Calculated properties

r²SCAN+rVV10//rev-vdW-DF2 run on PtF4 adspecies on the Si-terminated (011) surface of PtSi (cell axes b < a < c) (remark: the same calculation in rev-vdW-DF2 missed its lab check) finished: adsorption energy (negative if bound) = -6.19 eV, formation energy (against Pt(s), HF(g) and H2(g)) = -0.27 eV
vdW-DF2 run on AlMe3 adsorbed on bare TiC(100), coverage 0.82 per nm², intact (remark: the same calculation in r2SCAN+rVV10 missed its lab check; counts from the monomer, though the vapour can be largely dimers) finished: adsorption energy (negative if bound) = -1.08 eV
r²SCAN+rVV10 run on Mo(C6H6)2 on clean TiN(100), adsorbed without dissociation, 0.86/nm² (remark: this method missed its lab check) finished: adsorption energy (negative if bound) = -0.91 eV
ωB97M-V//r²SCAN+rVV10 run on HCl on amorphous Al2O3 (7.2 F per nm²), adsorbed without dissociation, 0.90/nm² (remark: not checked against measurements; one small patch, and a learned potential made the glass; the surface is metastable, as it has a lower form; a bond of the surface opens) finished: adsorption energy (negative if bound) = -0.59 eV
RPBE-D3//r²SCAN+rVV10 run on MoO2Cl2/Si(100)-(2×1)-Cl (one Cl bonded to each dimer atom), adsorbed without dissociation, 0.85/nm² (remark: not checked against measurements; at best metastable, as a reacted form is lower in r2SCAN+rVV10) finished: adsorption energy (negative if bound) = -0.30 eV
rev-vdW-DF2//r²SCAN+rVV10 run on SiMe3F adsorbed on fluorinated monoclinic HfO2(-111), with 18.3 F per nm², adsorbed without dissociation, 0.76/nm² (remark: not checked against measurements; the surface is metastable, as it has a lower form; a bond of the surface opens) finished: adsorption energy (negative if bound) = -0.90 eV
optB88-vdW//rev-vdW-DF2 run on adsorbed SiI4 on Co/Si-terminated CoSi(100) (remark: the same calculation in rev-vdW-DF2 missed its lab check; an adsorbate has partly split) finished: adsorption energy (negative if bound) = -3.48 eV, formation energy (against HI(g), SiH4(g) and H2(g)) = -6.22 eV
rev-vdW-DF2//r²SCAN+rVV10 run on MeOH adsorbed on fluorinated wurtzite ZnO(10-10), with 11.9 F per nm², adsorbed without dissociation, 0.75/nm² (remark: not checked against measurements; the surface is metastable, as it has a lower form) finished: adsorption energy (negative if bound) = -0.87 eV